Simulation summary

## Ge1 N2 Sc3 in P63/mmc, No. 194, neutral V_{Sc} defect (3-fold site), supercell size: 36 atoms, reference: pure elements
PET-OMat-S (machine-learned potential) results
defect formation enthalpy ΔH_f: 3.7 eV

## Rh3 W1 in P63/mmc, No. 194
HSE03 results
remark: doubtful: the average over energy may be far from the value at the Fermi level itself, and can even change the other way
density of electronic states g(E) within roughly 0.4 eV on either side of the Fermi level: 0.597 states/eV per atom